DFT results

r2SCAN predicts that Ga6AgSr (P4/mmm) has an interband part of Im ε(ω) at a photon energy of 0.5 eV of 71, an interband part of Im ε(ω) at a photon energy of 0.75 eV of 40, an interband part of Im ε(ω) at a photon energy of 1 eV of 32, an interband part of Im ε(ω) at a photon energy of 1.25 eV of 30, an interband part of Im ε(ω) at a photon energy of 1.5 eV of 23 and an interband part of Im ε(ω) at a photon energy of 2 eV of 21. r2SCAN predicts that SrPd2InGe (P4/nmm) has an interband part of Im ε(ω) at a photon energy of 0.5 eV of 71, an interband part of Im ε(ω) at a photon energy of 0.75 eV of 50, an interband part of Im ε(ω) at a photon energy of 1 eV of 28, an interband part of Im ε(ω) at a photon energy of 1.25 eV of 20, an interband part of Im ε(ω) at a photon energy of 1.5 eV of 18 and an interband part of Im ε(ω) at a photon energy of 2 eV of 8.6. r2SCAN predicts that Th2Re2Si2C (C2/m) has an interband part of Im ε(ω) at a photon energy of 0.5 eV of 22, an interband part of Im ε(ω) at a photon energy of 0.75 eV of 17, an interband part of Im ε(ω) at a photon energy of 1 eV of 27, an interband part of Im ε(ω) at a photon energy of 1.25 eV of 25, an interband part of Im ε(ω) at a photon energy of 1.5 eV of 24 and an interband part of Im ε(ω) at a photon energy of 2 eV of 19. r2SCAN predicts that Mg14InAl (P4/mmm) has an interband part of Im ε(ω) at a photon energy of 0.5 eV of 118, an interband part of Im ε(ω) at a photon energy of 0.75 eV of 72, an interband part of Im ε(ω) at a photon energy of 1 eV of 52, an interband part of Im ε(ω) at a photon energy of 1.25 eV of 42, an interband part of Im ε(ω) at a photon energy of 1.5 eV of 23 and an interband part of Im ε(ω) at a photon energy of 2 eV of 11. r2SCAN predicts that SnCaLiN (I4mm) has an interband part of Im ε(ω) at a photon energy of 3 eV of 7.5 and an interband part of Im ε(ω) at a photon energy of 5 eV of 6.3. r2SCAN predicts that Pd2CaSrP2 (P-3m1) has an interband part of Im ε(ω) at a photon energy of 0.5 eV of 0.47, an interband part of Im ε(ω) at a photon energy of 0.75 eV of 5.9, an interband part of Im ε(ω) at a photon energy of 1 eV of 21, an interband part of Im ε(ω) at a photon energy of 1.25 eV of 5.4, an interband part of Im ε(ω) at a photon energy of 1.5 eV of 2.9 and an interband part of Im ε(ω) at a photon energy of 2 eV of 11. r2SCAN predicts that ThCu4Si3 (P4/mmm) has an interband part of Im ε(ω) at a photon energy of 0.5 eV of 44, an interband part of Im ε(ω) at a photon energy of 0.75 eV of 31, an interband part of Im ε(ω) at a photon energy of 1 eV of 22, an interband part of Im ε(ω) at a photon energy of 1.25 eV of 15, an interband part of Im ε(ω) at a photon energy of 1.5 eV of 12 and an interband part of Im ε(ω) at a photon energy of 2 eV of 17. r2SCAN gives CaBaGe3 (Cmcm) an interband part of Im ε(ω) at a photon energy of 0.5 eV of 13, an interband part of Im ε(ω) at a photon energy of 0.75 eV of 16, an interband part of Im ε(ω) at a photon energy of 1 eV of 15, an interband part of Im ε(ω) at a photon energy of 1.25 eV of 14, an interband part of Im ε(ω) at a photon energy of 1.5 eV of 15 and an interband part of Im ε(ω) at a photon energy of 2 eV of 14. r2SCAN predicts that PtPdMg4La2 (Amm2) has an interband part of Im ε(ω) at a photon energy of 0.5 eV of 59, an interband part of Im ε(ω) at a photon energy of 0.75 eV of 45, an interband part of Im ε(ω) at a photon energy of 1 eV of 32, an interband part of Im ε(ω) at a photon energy of 1.25 eV of 24, an interband part of Im ε(ω) at a photon energy of 1.5 eV of 24 and an interband part of Im ε(ω) at a photon energy of 2 eV of 21. r2SCAN predicts that VPd3S4 (P-43m) has an interband part of Im ε(ω) at a photon energy of 0.5 eV of 23, an interband part of Im ε(ω) at a photon energy of 0.75 eV of 6.7, an interband part of Im ε(ω) at a photon energy of 1 eV of 7.5, an interband part of Im ε(ω) at a photon energy of 1.25 eV of 5.2, an interband part of Im ε(ω) at a photon energy of 1.5 eV of 6.2 and an interband part of Im ε(ω) at a photon energy of 2 eV of 7.6. r2SCAN predicts that Sn4In3Mg2 (C2/m) has an interband part of Im ε(ω) at a photon energy of 3 eV of 13 and an interband part of Im ε(ω) at a photon energy of 5 eV of 2.3. r2SCAN gives Rh3SrBAs (Cmcm) an interband part of Im ε(ω) at a photon energy of 3 eV of 11 and an interband part of Im ε(ω) at a photon energy of 5 eV of 6.1. r2SCAN gives YSc4Rh5 (P4/mmm) an interband part of Im ε(ω) at a photon energy of 3 eV of 6.4 and an interband part of Im ε(ω) at a photon energy of 5 eV of 13. r2SCAN gives Ga2ZnAg9 (P4/mmm) an interband part of Im ε(ω) at a photon energy of 0.5 eV of 79, an interband part of Im ε(ω) at a photon energy of 0.75 eV of 44, an interband part of Im ε(ω) at a photon energy of 1 eV of 27, an interband part of Im ε(ω) at a photon energy of 1.25 eV of 19, an interband part of Im ε(ω) at a photon energy of 1.5 eV of 10 and an interband part of Im ε(ω) at a photon energy of 2 eV of 5.8. r2SCAN predicts that Ag3Sn (Pm-3m) has an interband part of Im ε(ω) at a photon energy of 3 eV of 9.0 and an interband part of Im ε(ω) at a photon energy of 5 eV of 4.2. r2SCAN predicts that MgAg2ZnGa (P3m1) has an interband part of Im ε(ω) at a photon energy of 3 eV of 12 and an interband part of Im ε(ω) at a photon energy of 5 eV of 3.3. r2SCAN predicts that BiZr2 (C2/m) has an interband part of Im ε(ω) at a photon energy of 0.5 eV of 30, an interband part of Im ε(ω) at a photon energy of 0.75 eV of 22, an interband part of Im ε(ω) at a photon energy of 1 eV of 22, an interband part of Im ε(ω) at a photon energy of 1.25 eV of 25, an interband part of Im ε(ω) at a photon energy of 1.5 eV of 27 and an interband part of Im ε(ω) at a photon energy of 2 eV of 23. r2SCAN gives Sc6SiBi2 (P-62m) an interband part of Im ε(ω) at a photon energy of 0.5 eV of 35, an interband part of Im ε(ω) at a photon energy of 0.75 eV of 24, an interband part of Im ε(ω) at a photon energy of 1 eV of 19, an interband part of Im ε(ω) at a photon energy of 1.25 eV of 16, an interband part of Im ε(ω) at a photon energy of 1.5 eV of 17 and an interband part of Im ε(ω) at a photon energy of 2 eV of 14. r2SCAN gives Cu2Pd10La (Fmmm) an interband part of Im ε(ω) at a photon energy of 0.5 eV of 89, an interband part of Im ε(ω) at a photon energy of 0.75 eV of 57, an interband part of Im ε(ω) at a photon energy of 1 eV of 38, an interband part of Im ε(ω) at a photon energy of 1.25 eV of 30, an interband part of Im ε(ω) at a photon energy of 1.5 eV of 26 and an interband part of Im ε(ω) at a photon energy of 2 eV of 20. r2SCAN predicts that ZnGa2Al4 (P21/m) has an interband part of Im ε(ω) at a photon energy of 0.5 eV of 274, an interband part of Im ε(ω) at a photon energy of 0.75 eV of 139, an interband part of Im ε(ω) at a photon energy of 1 eV of 84, an interband part of Im ε(ω) at a photon energy of 1.25 eV of 55, an interband part of Im ε(ω) at a photon energy of 1.5 eV of 35 and an interband part of Im ε(ω) at a photon energy of 2 eV of 17. r2SCAN predicts that TlCdNd (P63/mmc) has an interband part of Im ε(ω) at a photon energy of 0.5 eV of 65, an interband part of Im ε(ω) at a photon energy of 0.75 eV of 28, an interband part of Im ε(ω) at a photon energy of 1 eV of 27, an interband part of Im ε(ω) at a photon energy of 1.25 eV of 26, an interband part of Im ε(ω) at a photon energy of 1.5 eV of 24 and an interband part of Im ε(ω) at a photon energy of 2 eV of 19. r2SCAN gives Ir5Rh7 (Cmmm) an interband part of Im ε(ω) at a photon energy of 0.5 eV of 138, an interband part of Im ε(ω) at a photon energy of 0.75 eV of 76, an interband part of Im ε(ω) at a photon energy of 1 eV of 56, an interband part of Im ε(ω) at a photon energy of 1.25 eV of 49, an interband part of Im ε(ω) at a photon energy of 1.5 eV of 47 and an interband part of Im ε(ω) at a photon energy of 2 eV of 36. r2SCAN predicts that BiSc2S (R3m) has an interband part of Im ε(ω) at a photon energy of 3 eV of 11 and an interband part of Im ε(ω) at a photon energy of 5 eV of 6.9. r2SCAN gives Ta2La3P2N4 (I4/mmm) an interband part of Im ε(ω) at a photon energy of 0.5 eV of 1.3, an interband part of Im ε(ω) at a photon energy of 0.75 eV of 0.89, an interband part of Im ε(ω) at a photon energy of 1 eV of 1.1, an interband part of Im ε(ω) at a photon energy of 1.25 eV of 2.8, an interband part of Im ε(ω) at a photon energy of 1.5 eV of 4.5 and an interband part of Im ε(ω) at a photon energy of 2 eV of 8.0. r2SCAN+rVV10 predicts that PtSe (R-3m) has an interband part of Im ε(ω) at a photon energy of 3 eV of 8.1 and an interband part of Im ε(ω) at a photon energy of 5 eV of 7.8. r2SCAN predicts that In2Ag4CaBa (R-3m) has an interband part of Im ε(ω) at a photon energy of 3 eV of 5.2 and an interband part of Im ε(ω) at a photon energy of 5 eV of 4.2. r2SCAN+rVV10 gives PdSr2Br (P21/m) an interband part of Im ε(ω) at a photon energy of 3 eV of 4.5 and an interband part of Im ε(ω) at a photon energy of 5 eV of 2.5. r2SCAN predicts that Mg2ZnGa9 (P4/mmm) has an interband part of Im ε(ω) at a photon energy of 0.5 eV of 159, an interband part of Im ε(ω) at a photon energy of 0.75 eV of 159, an interband part of Im ε(ω) at a photon energy of 1 eV of 142, an interband part of Im ε(ω) at a photon energy of 1.25 eV of 72, an interband part of Im ε(ω) at a photon energy of 1.5 eV of 41 and an interband part of Im ε(ω) at a photon energy of 2 eV of 19. r2SCAN predicts that NaCl-type InAs has an interband part of Im ε(ω) at a photon energy of 0.5 eV of 8.3, an interband part of Im ε(ω) at a photon energy of 0.75 eV of 3.1, an interband part of Im ε(ω) at a photon energy of 1 eV of 2.3, an interband part of Im ε(ω) at a photon energy of 1.25 eV of 2.1, an interband part of Im ε(ω) at a photon energy of 1.5 eV of 2.2 and an interband part of Im ε(ω) at a photon energy of 2 eV of 23. r2SCAN gives C14 Co2Mg (P63/mmc) an interband part of Im ε(ω) at a photon energy of 0.5 eV of 113, an interband part of Im ε(ω) at a photon energy of 0.75 eV of 36, an interband part of Im ε(ω) at a photon energy of 1 eV of 26, an interband part of Im ε(ω) at a photon energy of 1.25 eV of 20, an interband part of Im ε(ω) at a photon energy of 1.5 eV of 18 and an interband part of Im ε(ω) at a photon energy of 2 eV of 16. r2SCAN gives MgTiPt2Bi2 (I-42d) an interband part of Im ε(ω) at a photon energy of 3 eV of 16 and an interband part of Im ε(ω) at a photon energy of 5 eV of 10. r2SCAN gives Ru3La2B5 (C2) an interband part of Im ε(ω) at a photon energy of 3 eV of 15 and an interband part of Im ε(ω) at a photon energy of 5 eV of 9.0.